First-principles data

r²SCAN+U gives FeTiV4O12 (No. 5) an effective mass of electrons of 4.80 m0.